With DD-r2SCANH, we obtain for BaSr3Mg2As4 (space group Cm) (-0.75% uniaxial strain along [001]) a computed band gap of 2.08 eV.
Calculations on tetragonal GeMn3 (space group I4/mmm) (+1% biaxial (100) strain at constant perpendicular cell length) with DFT-r2SCAN (remark: not the ground state; without LO-TO splitting) yield a highest zone-center phonon of 290 cm-1.